Calculated properties

crystal	case	method	remark	result
bare TiN(100)	reaction C4H12NSi* → CH3* + C3H9NSi* at a full inhibitor layer of bis(dimethylamino)dimethylsilane (bound by SiMe2(NMe2)2 → SiC4H12N* + C2H6N*; 1.1 per nm²), 1.78 nm² cell	r²SCAN+rVV10	this method missed its lab check on layers' densities and losses; the products may lie far above their lowest places	heat of reaction at the DFT energy level (ΔE), to adsorbed products 1.44 eV
a-HfO2 with a surface OH coverage of 6.7 per nm²	reaction O-H* + Hf(OiPr)4 → O-Hf(OiPr)3* + iPrOH (Hf(OiPr)4 = tetraisopropoxohafnium) at a full inhibitor layer of aniline (bound by aniline + OH* → C6H6N* + H2O; 4.2 per nm²), less one molecule per cell,, surface cell area 1.19 nm²	ωB97M-V//r²SCAN+rVV10	not checked against measurements; a surface atom is drawn up, over an unknown barrier; one patch of a glass that a learned potential made	E(adsorbed products) − E(separated reactants) -0.71 eV; reaction energy including product desorption, relative to the separated reactants 0.19 eV